First-principles data

formula & symmetry & case & method & remark & substitution energy [eV] \\
\hline
As$_2$O$_3$ & C2, No. 5 & tin at the arsenic position, 1 in 12 & DFT-LDA & doubtful: it includes the strain energy of another functional's geometry & 0.69 \\
CNAS (Ca$_3$Al$_3$Si$_2$NbO$_{14}$) & - & lead at the aluminum position, 1 in 6 & DFT (PBEsol) & - & 6.85 \\
ZrNiAuAl & P$\bar{6}$m2, No. 187 & lithium at the nickel position, 1 in 8 & DFT (PBEsol) & - & 0.94 \\
D022 TaAl$_3$ & - & rhenium at the tantalum position, 1 in 9 & r2SCAN+SOC & - & 1.03 \\
Ti$_3$PtC$_2$ & P6$_3$/mmc, No. 194 & silicon at the carbon position, 1 in 16 & HSE06 hybrid DFT & - & 4.00 \\
TiAu$_2$ & I4/mmm, No. 139 & silver at the gold position, 1 in 18 & N12 & doubtful: it includes the strain energy of another functional's geometry & 0.60 \\
Ni$_5$SiAs & P4/mmm, No. 123 & gallium at the arsenic position, 1 in 4 & DFT (PBEsol) & - & 0.09 \\
ordered In$_{0.5}$Ga$_{0.5}$Se & R3m, No. 160 & cadmium at the gallium position (site 1 of 2), 1 in 8 & vdW-DF2 & - & 0.57 \\
Ti$_3$Co$_2$Cu$_3$ & P$\bar{6}$2m, No. 189 & silver at the copper position, 1 in 9 & HSE06 hybrid DFT & - & 0.26 \\
Ca$_4$MgIn$_3$ & R$\bar{3}$m, No. 166 & silver at the magnesium position, 1 in 4 & MS-B86bl & doubtful: it includes the strain energy of another functional's geometry & -0.25 \\
ordered CdSe$_{0.5}$Te$_{0.5}$ & Pmc2$_1$, No. 26 & sulfur at the selenium position, 1 in 8 & HSE06 hybrid DFT & - & 0.04 \\
Mo$_4$GaTe$_4$S$_4$ & I$\bar{4}$m2, No. 119 & chlorine at the sulfur position, 1 in 8 & DFT (PBEsol) & doubtful: the cells may differ in a second way, such as a distortion that only some of them made, so their differences needn't come from the stated change & 0.08 \\
rock-salt HfC & - & silver at the hafnium position, 1 in 16 & TM & doubtful: it includes the strain energy of another functional's geometry & 7.30 \\
pyrite-type SnO$_2$ & - & calcium at the tin position, 1 in 16 & r2SCAN meta-GGA & - & 1.51 \\
Sc10Sb3Te3 & P-62m & In substituting for Sc (next to 3 Sb, 2 Sc and 3 Te), 1 in 20 & HSE06 hybrid DFT & - & 1.63 \\
NiPt & C2/m & Ag substituting for Ni (next to 4 Ni and 8 Pt), 1 in 16 & r2SCAN meta-GGA & - & 0.62 \\
Ir$_2$PdSn$_4$ & R$\bar{3}$m, No. 166 & cadmium at the tin position (6-fold site), 1 in 16 & HSE06 hybrid DFT & - & 0.87 \\
ordered ScTa$_{0.5}$Nb$_{0.5}$O$_4$ & C2, No. 5 & nitrogen at the oxygen position (site 4 of 4), 1 in 32 & vdW-DF-C09 & doubtful: it includes the strain energy of another functional's geometry & 5.15 \\
Y9In3O2 & P-3m1 & Pb substituting for In (site 1 of 2), 1 in 6 & HSE06 hybrid DFT & - & 0.18 \\
TiW2Mn & F-43m & Cr substituting for Mn, 1 in 8 & PET-OMat-S (machine-learned potential) & - & 0.31 \\
Ti$_3$Ge & I4/mmm, No. 139 & aluminum at the germanium position, 1 in 9 & PET-OMat-S (machine-learned potential) & - & 0.49 \\
cooperite (PtS) & - & tin at the platinum position, 1 in 16 & DFT (PBEsol) & - & 0.50 \\
MgCdTe2 & P1 & Ag substituting for Cd (site 1 of 2), 1 in 8 & r2SCAN+D3(BJ) & doubtful: it includes the strain energy of another functional's geometry & 1.82 \\
NbIr & P4/mmm, No. 123 & tantalum at the niobium position, 1 in 16 & optB88-vdW & doubtful: it includes the strain energy of another functional's geometry & -0.23 \\